Computed values

Calculations on a native Ag interstitial in KAgO (I4/mmm, #139) with r2SCAN with HSE06 band edges yield a (+/0) defect level above the top of the valence band of 1.02 eV, a donor ionization energy (+/0) of 1.91 eV, an acceptor ionization energy (0/−) of 2.11 eV and a (0/−) defect level below the bottom of the conduction band of 0.83 eV.

With r²SCAN, we obtain for a small electron polaron in Li4SeO5 (C2/c, #15) a polaron binding energy of 0.98 eV, a level depth from the CBM (E_CBM − E) of 2.71 eV, a distortion energy E_dist of 1.73 eV and a barrier height for site-to-site hopping of 0.60 eV.

Calculations on a random alloy of Sn0.733La0.267Te (Fm-3m) with r2SCAN+rVV10 (remark: The cell didn't keep the structure that is given, since its atoms moved up to 1.9 Å from their sites, so its values are those of a distorted form) yield a mean atomic volume of 34 Å^3/atom.

Calculations on Co replacing Zr in Zr2WO4(PO4)2 (zirconium tungstate phosphate) (Pbcn, #60) with r2SCAN with HSE06 band edges (remark: further charges may be stable) yield a 300 K emission peak width (FWHM) for capture of a VBM hole by the -2 charge state of 0.69 eV.

Calculations on Cr replacing Sc in Lu3ScO6 (R-3, #148) (site 3a at 0 0 0) with r2SCAN with HSE06 band edges (remark: Its formation energy is below zero at every Fermi level, so either the crystal takes up this defect in bulk, or a competing phase that would limit it isn't listed) yield a FWHM at 300 K of the luminescence from electron capture by a centre of charge +1 of 0.62 eV.

Calculations on Ti4CO (I41md) with r²SCAN yield a heat of formation of -1.4 eV atom⁻¹.

With r²SCAN, we obtain for CaB2C2 (I4/mcm, #140) a mean atomic volume of 11 Å^3/atom.

Calculations on the (100) surface of MgTi2O2(PO4)2 (P21/c) (ending in half a plane of Mg over O, from the bulk band edges) with r²SCAN yield an ionization energy of 8.6 eV.

Calculations on the N vacancy in β-trisilicon tetranitride (site 2c at 1/3 2/3 0.25) with HSE (remark: further charges may be stable) yield a zero-phonon line energy E_ZPL for capture of an electron by the defect with charge +1 of 2.92 eV, a relaxation energy for electron capture in charge state +1 of 1.06 eV, a mean phonon energy Eph for capture of an electron by the +1 charge state of 75 meV, a lower bound on the Huang–Rhys factor S for electron capture in charge state +1 of 14.2, a classical energy barrier to non-radiative electron capture by the defect in charge state +1 of 0.82 eV and a luminescence band maximum for radiative capture of an electron by the defect with charge +1 of 1.86 eV.

With r²SCAN, we obtain for the (100) surface of BaGaSbO5 (C2/c) (ending in O over O and BaGaSbO) a shift of the outer O atoms toward the vacuum, relative to the slab midplane of -0.27 Å.

Calculations on a (2 0 -1) slab of monoclinic Ba2BiSbO6 (half a plane of Bi termination above BaO2, from the bulk band edges) with r²SCAN yield an ionization energy of 3.5 eV.

With HSE, we obtain for a (01-12) slab of AuScO2 (R-3m, #166) (O termination above AuSc, from the bulk band edges) an ionization energy of 5.4 eV.